compound & symmetry & system & functional & result \\
\hline
BaLaCuS$_3$ & Pnma & - & AMSET without the carriers' screening of phonons (r²SCAN's bands fitted to HSE06's, with spin-orbit coupling) & mobility of electrons at 600 K by AMSET 8 cm²/(V s); peak power factor with electrons at 600 K by AMSET 3.4 μW/(cm K²); Seebeck coefficient with 10¹⁹ electrons per cm³ at 600 K by AMSET -355 μV/K; peak figure of merit with electrons at 600 K for an assumed lattice 0.17; mobility of electrons at 600 K by AMSET along the second-best axis 6 cm²/(V s); rate at which polar phonons scatter electrons in the pure crystal at 600 K 309.8 per ps \\
Li$_3$As & P6$_3$/mmc & - & AMSET without the carriers' screening of phonons (r²SCAN's bands fitted to HSE06's, with spin-orbit coupling) & mobility of electrons at 600 K by AMSET 58 cm²/(V s); peak power factor with electrons at 600 K by AMSET 8.9 μW/(cm K²); Seebeck coefficient with 10¹⁹ electrons per cm³ at 600 K by AMSET -275 μV/K; peak figure of merit with electrons at 600 K for an assumed lattice 0.38; mobility of electrons at 600 K by AMSET along the second-best axis 50 cm²/(V s); rate at which polar phonons scatter electrons in the pure crystal at 600 K 106.5 per ps \\
Mg4ZnSe5 & I-4 & temperature: 600, bands: hse06, carriers: electrons, doping: 19 & AMSET without the carriers' screening of phonons (r²SCAN's bands fitted to HSE06's, with spin-orbit coupling) & mobility of electrons at 600 K by AMSET 68 cm²/(V s); mobility of electrons at 600 K by AMSET along the second-best axis 67 cm²/(V s); share of polar phonons in the pure crystal's scattering of electrons at 600 K 96 %; rate at which polar phonons scatter electrons in the pure crystal at 600 K 118.6 per ps; mobility with 10¹⁹ electrons per cm³ at 600 K by AMSET 51 cm²/(V s); conductivity with 10¹⁹ electrons per cm³ at 600 K by AMSET 82 S/cm \\
CuHg2AlTe4 & Pmn21 & - & AMSET without the carriers' screening of phonons (r²SCAN's bands fitted to HSE06's, with spin-orbit coupling) & mobility of electrons at 600 K by AMSET 352 cm²/(V s); Seebeck coefficient with 10¹⁹ electrons per cm³ at 600 K by AMSET -114 μV/K; mobility of electrons at 600 K by AMSET along the second-best axis 321 cm²/(V s); rate at which polar phonons scatter electrons in the pure crystal at 600 K 47.7 per ps; share of polar phonons in the pure crystal's scattering of electrons at 600 K 96 %; ratio of the best axis's peak power factor with electrons at 600 K by AMSET to the worst axis's at that doping 1.4 \\